Calculated properties

PBEsol on rescaled r2SCAN geometries run on AlOs in No. 221, isolated [110] nanowire with a diameter of 1.21 nm, made, 36-atom Al₁₈Os₁₈ repeat unit (remark: not checked against measurements) finished: excess energy with respect to bulk at 0 K = 0.852 eV per atom, effective surface energy γ_eff at 0 K (excess energy per nominal area) = 3.06 J m-2
harmonic transition-state theory on r2SCAN+rVV10//rev-vdW-DF2 run on elementary step Al(CH₃CH(CH₂)CH₃)(C5H5)* -> Al(CH₃CH(CH₂)CH₃)* + C5H5* over Al-terminated NiAl(100) (remark: the same calculation in rev-vdW-DF2 missed its lab check on barriers; an adsorbate's ring lies on the surface, and has nearly left its metal; no saddle, as the path falls straight to the products) finished: log10 k_f(200 °C) in s⁻¹ = 12.2, log10 k_f(300 °C) in s⁻¹ = 12.5, log10 k_f(400 °C) in s⁻¹ = 12.7
RPBE//rev-vdW-DF2 run on Hf(NH)F₃* → HfF₃* + NH* on Hf/N-terminated HfN(100) finished: forward activation barrier from the adsorbed reactant = 2.12 eV
r2SCAN on r2SCAN+rVV10 geometries run on bare monoclinic-phase ZrO₂ (1̄11) substrate, F atom (in F3S; bonded to S, and to Zr of the surface; F-S 1.86 Å, F-surface Zr 2.29 Å) of reacted SF4 (split into F3S (on O and Zr) and F (on Zr)), θ = 0.75 nm⁻² (remark: other products may be lower) finished: ground-state q_Bader(F) = -0.66 e, final-state Bader charge of F, including the core-hole charge = 0.01 e, adsorbate Bader electron gain in the core-hole state (overstates charge transfer) = 0.25